Calculated properties

Formula & Symmetry & System & Theory & Remark & Result & experiment \\
\hline
NiPd & R-3m, no. 166 & (11-20)-oriented surface, film thickness 4.0 Å & GGA-PBE & - & work function 4.66 eV & - \\
HfSrTe6 & Amm2, no. 38 & isolated sheet, 1L nanosheet & PBE+D3(BJ) & - & cleavage energy 0.53 J/m^2 & - \\
Ge4TeSe3 & R3m, no. 160 & - & GGA-PBEsol & - & length of lattice vector a 7.973 angstrom; cell parameter along the c axis 10.11 angstrom & - \\
Bi2GaIn & - & slab model of the (001) surface, around 15 angstroms thick, outermost bismuth swapped out for antimony & DFT-LDA & - & work function 4.96 eV & - \\
MnP-type IrSi & - & (0 0 1)-oriented surface, film thickness 6.3 Å & GGA-PBE & doubtful: it includes the strain energy of another functional's geometry & specific surface energy 2.33 J/m^2 & - \\
thenardite (Na2SO4) & - & (0 1 0)-oriented surface, film thickness 11.9 Å & DFT-LDA & - & average nearest-neighbor distance 1.701 angstrom; height difference between the highest and lowest nuclei in the film 11.31 angstrom; minimum interatomic distance 1.463 angstrom & - \\
Al4PAs2Sb & Cm, no. 8 & - & GGA-PBE & doubtful: it includes the strain energy of another functional's geometry & formation energy from the elements -0.40 eV/atom & - \\
Co3Ge2 & P-6m2, no. 187 & (11-20)-oriented surface, film thickness 5.8 Å & GGA-PBE & doubtful: it includes the strain energy of another functional's geometry & specific surface energy 1.38 J/m^2 & - \\
MoSeTe & P3m1, no. 156 & isolated sheet, 1L nanosheet & rVV10 & doubtful & ionisation energy 5.62 eV & - \\
Al3GaSb4 & R3m, no. 160 & (11-20)-oriented surface, film thickness 8.8 Å & GGA-PBE & - & average nearest-neighbor distance 2.683 angstrom; height difference between the highest and lowest nuclei in the film 7.215 angstrom; minimum interatomic distance 2.668 angstrom & - \\
AlAuLaMg & F-43m, no. 216 & (1 1 0)-oriented surface, film thickness 7.6 Å & GGA-PBE & - & near-Fermi-level density of states (DOS, window half-width ≈ 0.2 eV) 0.758 states/eV per atom & - \\
ZrHf3Se8 & P2/m, no. 10 & isolated sheet, 2-layer-thick film & HSE & - & calculated electronic band gap 1.04 eV & - \\
TiHfSr2O6 & I4/m, no. 87 & - & MACE-MPA-0 (machine-learned potential) & - & volume 13.1 Å3/atom & - \\
Ti3V2Si3 & P63/mcm & Mo substituting for V, 1 in 8 & GGA-PBE & doubtful: it includes the strain energy of another functional's geometry & ΔE_sub 0.34 eV & - \\
SnSeS & Imma, no. 74 & (1 1 0)-oriented surface, film thickness 13.5 Å & DFT-LDA & - & electron affinity 5.65 eV & - \\
RuAl & P213 & (001) surface, 4.8 Å film & DFT-LDA & - & average nearest-neighbor distance 2.446 angstrom; height difference between the highest and lowest nuclei in the film 3.220 angstrom; minimum interatomic distance 2.446 angstrom & - \\
LaYNb2O8 & P2 & - & HSE06@PBE & - & calculated electronic band gap 5.35 eV & - \\
Sr2H3I & P-3m1, no. 164 & (11-20)-oriented surface, film thickness 8.5 Å & DFT-LDA & - & electron affinity 1.73 eV & - \\
SnSi3Ge4 & P-43m, no. 215 & - & GGA-PBEsol & - & ρ_calc 4.478 g cm⁻³; average nearest-neighbor distance 2.441 angstrom; length of lattice vector a 5.677 angstrom; average bond length from Si to its 4 closest atoms 2.423 angstrom; average bond length from Sn to its 4 closest atoms 2.572 angstrom & - \\
InCl & Cmcm, no. 63 & (1 0 0)-oriented surface, film thickness 8.6 Å & DFT-LDA & - & ionisation energy 5.49 eV & - \\
Pt2Ge & P31m, no. 157 & neutral V_Ge (site 1 of 2), 27-atom simulation cell & GGA-PBEsol & - & near-Fermi-level density of states (DOS, window half-width ≈ 0.4 eV) 0.398 states/eV per atom & - \\
fcc Fe & Fm-3m & (001) surface, 3.5 Å film & MACE-MPA-0 (machine-learned potential) & not the ground state & specific surface energy 2.15 J/m^2 & Fe (γ, Fm-3m): mean surface energy 2.15 J/m² (high temperature, near melting point) \\
Mo3NaSe3 & P6_3/m, no. 176 & (0001)-oriented surface, film thickness 6.7 Å & GGA-PBE & - & calculated electronic band gap 0.00 eV & - \\
C40 VSi2 & P6422 & (0001) surface, 10.6 Å film & GGA-PBEsol & doubtful: it includes the strain energy of another functional's geometry & specific surface energy 2.48 J/m^2 & - \\
GaInPt & F-43m, no. 216 & (1 1 0)-oriented surface, film thickness 11.1 Å & WC & - & work function 4.46 eV & - \\
WGeSi & Cmmm, no. 65 & (1 0 0)-oriented surface, film thickness 7.0 Å & GGA-PBE & - & average nearest-neighbor distance 2.562 angstrom; height difference between the highest and lowest nuclei in the film 5.099 angstrom; minimum interatomic distance 2.499 angstrom & - \\
AlCrMo & I4mm, no. 107 & (1 1 0)-oriented surface, film thickness 4.3 Å & GGA-PBEsol & doubtful & average nearest-neighbor distance 2.389 angstrom; height difference between the highest and lowest nuclei in the film 2.450 angstrom; minimum interatomic distance 2.249 angstrom & - \\
SiGe & P1, no. 1 & neutral H_i, 32-atom cell, Si-rich growth conditions & GGA-PBEsol & - & formation energy 1.34 eV & - \\
ZrHfSi2O8 & I-4m2, no. 119 & neutral V_Si (site 1 of 2), 36-atom cell, chemical potentials of the pure elements & PET-OMat-S (machine-learned potential) & - & formation energy 14.63 eV & - \\
Ru2GeSi & P21 & (001) surface, 9.5 Å film & optB86b-vdW & - & work function 4.73 eV & - \\
ZrTi & Pmmn, no. 59 & (1 0 0)-oriented surface, film thickness 10.7 Å & GGA-PBE & - & near-Fermi-level density of states (DOS, window half-width ≈ 0.2 eV) 1.264 states/eV per atom & - \\
TiSi & - & slab model of the (100) surface, around 11 angstroms thick, outermost titanium swapped out for niobium & GGA-PBE & - & near-Fermi-level density of states (DOS, window half-width ≈ 0.2 eV) 0.597 states/eV per atom & - \\